Computed values

crystal  space group  case  theory  remark  E<sub>f</sub> [eV per atom]
Ti<sub>2</sub>PS<sub>2</sub>  R-3m  two-dimensional structure, 1 monolayer  vdW-DF3-opt2  -  -1.32
Te<sub>2</sub>SeO<sub>7</sub>  Pmn2<sub>1</sub>  -  HSE06+D3(BJ)  doubtful: it includes the strain energy of another functional's geometry  -0.83
Ga2AlP2Sb  Cm  -  DFT-PBEsol  -  -0.31
InSn<sub>2</sub>  I4/mmm  -  WC  -  0.00